Calculated properties

An In atom (bonded to 6 O at 2.07 to 2.48 Å) in a-InGaZnO (In:Ga:Zn = 2:2:1) (quenched sample no. 7, free of defects) was studied in r2SCAN with semicore states (remark: such values missed their lab check, which had only other elements; a learned potential made the glass; the sign means little, as η is near 1), where its C_Q(¹¹⁵In) equals -186 MHz.
Within HSE06 on r2SCAN geometries, an In atom (bonded to 5 O; to 6 O without the defect; 2.89 Å from the defect) at interstitial H (charge -1; as H on metal; nearest metals Zn at 1.7 Å, In at 1.9 Å, In at 2.9 Å, Zn at 3.1 Å and In at 3.5 Å) in a-InGaZnO (In:Ga:Zn = 5:1:3) (remark: such values missed their lab check, which had only other elements; a learned potential made the glass; usually not the lowest form at this charge; includes a lasting rearrangement of the glass) is found to have a C_Q(¹¹⁵In) of 322 MHz.
Within r2SCAN, an In atom (bonded to 4 O and 1 H; to 4 O without the defect; 1.88 Å from the defect) at an O vacancy holding two H (charge 0; as two H on metals; the missing O was bonded to 2 In and 1 Ga; nearest metals Ga at 1.8 Å, In at 2.1 Å, Zn at 3.0 Å, In at 3.2 Å and Zn at 3.4 Å) in a-InGaZnO (In:Ga:Zn = 5:1:6) (remark: such values missed their lab check, which had only other elements; a learned potential made the glass; includes a lasting rearrangement of the glass) is found to have a C_Q(¹¹⁵In) of -226 MHz and an EFG tensor asymmetry of 0.54.
Within HSE06 on r2SCAN geometries, an In atom (bonded to 6 O; 3.03 Å from the defect) at interstitial H (charge +1; as a hydroxyl; nearest metals Zn at 2.3 Å, Ga at 2.4 Å, Zn at 2.9 Å, Zn at 3.0 Å and In at 3.0 Å) in amorphous In-Ga-Zn oxide (In:Ga:Zn = 2:1:1) (remark: such values missed their lab check, which had only other elements; a learned potential made the glass; the structure isn't a minimum in HSE06) is found to have a C_Q(¹¹⁵In) of 154 MHz.
An In atom (bonded to 5 O; 3.90 Å from the defect) at an O vacancy holding one H (charge +1; as H on metal; the missing O was bonded to 1 In, 1 Ga and 1 Zn; nearest metals In at 1.7 Å, Ga at 2.1 Å, Zn at 2.2 Å, Zn at 2.8 Å and Ga at 3.0 Å) in amorphous InGaZnO4 (cooled at 3 K/ps) was studied in r2SCAN (remark: such values missed their lab check, which had only other elements; a learned potential made the glass), where its C_Q(¹¹⁵In) equals 381 MHz and its EFG tensor asymmetry equals 0.60.
An In atom (bonded to 5 O at 2.09 to 2.19 Å) in a-InGaZnO (In:Ga:Zn = 1:1:2) (quenched sample no. 5, free of defects) was studied in r2SCAN (remark: such values missed their lab check, which had only other elements; a learned potential made the glass), where its C_Q(¹¹⁵In) equals 213 MHz and its EFG tensor asymmetry equals 0.70.
Within r2SCAN, an In atom (bonded to 6 O; 3.81 Å from the defect) at an O vacancy holding one H (charge +1; as H on metal; the missing O was bonded to 3 In and 1 Ga; nearest metals Ga at 1.7 Å, In at 2.2 Å, In at 2.5 Å, Ga at 3.3 Å and In at 3.4 Å) in amorphous In-Ga oxide (In:Ga = 3:1) (remark: such values missed their lab check, which had only other elements; a learned potential made the glass) is found to have a C_Q(¹¹⁵In) of -161 MHz and an EFG tensor asymmetry of 0.33.
Within HSE06 on r2SCAN geometries, an In atom (bonded to 5 O at 2.06 to 2.24 Å) in In2O3 in the amorphous state (quenched sample no. 2, free of defects) (remark: such values missed their lab check, which had only other elements; a learned potential made the glass) is found to have a C_Q(¹¹⁵In) of 189 MHz.
An In atom (bonded to 5 O; 3.72 Å from the defect) at interstitial H (charge +1; as a hydroxyl; nearest metals Ga at 2.5 Å, Ga at 2.6 Å, In at 2.7 Å, In at 2.8 Å and In at 2.9 Å) in indium gallium oxide (amorphous, 2 In per 1 Ga) was studied in r2SCAN (remark: such values missed their lab check, which had only other elements; a learned potential made the glass; the sign means little, as η is near 1), where its C_Q(¹¹⁵In) equals -196 MHz and its EFG tensor asymmetry equals 0.90.
An In atom (bonded to 5 O; 2.97 Å from the defect) at an O vacancy (charge +2; the missing O was bonded to 1 In, 1 Ga and 1 Zn; nearest metals Zn at 2.1 Å, Ga at 2.4 Å, In at 2.5 Å, In at 3.0 Å and Zn at 3.0 Å) in a-InGaZnO (In:Ga:Zn = 4:2:3) was studied in LAK on r2SCAN geometries (remark: such values missed their lab check, which had only other elements; a learned potential made the glass; the sign means little, as η is near 1), where its C_Q(¹¹⁵In) equals 273 MHz.
Within HSE06 on r2SCAN geometries, an In atom (bonded to 5 O at 2.06 to 2.43 Å) in indium gallium oxide (amorphous, 1 In per 1 Ga) (quenched sample no. 4, free of defects) (remark: such values missed their lab check, which had only other elements; a learned potential made the glass) is found to have a C_Q(¹¹⁵In) of -175 MHz.
An In atom (bonded to 5 O; 3.90 Å from the defect) at an O vacancy holding two H (charge +2; as one H on metal and a hydroxyl; the missing O was bonded to 2 In and 2 Zn; nearest metals In at 2.0 Å, Zn at 2.2 Å, In at 2.4 Å, Zn at 2.7 Å and Zn at 3.1 Å) in a-InGaZnO (In:Ga:Zn = 3:1:1) was studied in HSE06 on r2SCAN geometries (remark: such values missed their lab check, which had only other elements; a learned potential made the glass), where its C_Q(¹¹⁵In) equals 313 MHz.
Within r2SCAN, an In atom (with a share of the trapped electrons; neighbours O at 2.07, 2.17 and 2.24 Å; nearest metal In at 2.91 Å; 1.82 Å from the defect) at an O vacancy (charge 0; the missing O was bonded to 2 In, 1 Ga and 1 Zn; nearest metals In at 1.8 Å, In at 1.9 Å, Ga at 2.2 Å, Zn at 2.5 Å and Ga at 3.6 Å) in amorphous In-Ga-Zn oxide (In:Ga:Zn = 1:3:2) (remark: such values missed their lab check, which had only other elements; a learned potential made the glass; the sign means little, as η is near 1) is found to have a C_Q(¹¹⁵In) of 286 MHz and an EFG tensor asymmetry of 0.92.
An In atom (bonded to 4 O and 1 H; to 5 O without the defect; 1.95 Å from the defect) at an O vacancy holding one H (charge +1; as H on metal; the missing O was bonded to 3 In and 1 Zn; nearest metals Zn at 1.8 Å, In at 2.2 Å, In at 2.4 Å, In at 2.6 Å and In at 3.2 Å) in a-InGaZnO (In:Ga:Zn = 2:1:2) was studied in r2SCAN (remark: such values missed their lab check, which had only other elements; a learned potential made the glass), where its C_Q(¹¹⁵In) equals 269 MHz and its EFG tensor asymmetry equals 0.59.
An In atom (bonded to 6 O; 3.05 Å from the defect) at interstitial H (charge +1; as a hydroxyl; nearest metals Ga at 2.4 Å, In at 2.6 Å, In at 2.7 Å, In at 2.8 Å and In at 3.1 Å) in a-InGaZnO (In:Ga:Zn = 2:1:3) was studied in r2SCAN (remark: such values missed their lab check, which had only other elements; a learned potential made the glass), where its C_Q(¹¹⁵In) equals 218 MHz and its EFG tensor asymmetry equals 0.71.
An In atom (bonded to 6 O; 3.79 Å from the defect) at interstitial H (charge +1; as a hydroxyl; nearest metals Zn at 2.3 Å, In at 2.6 Å, In at 2.6 Å, Zn at 2.6 Å and In at 2.9 Å) in indium zinc oxide (amorphous, 2 In per 1 Zn) was studied in HSE06 on r2SCAN geometries (remark: such values missed their lab check, which had only other elements; a learned potential made the glass; the sign means little, as η is near 1), where its C_Q(¹¹⁵In) equals 132 MHz.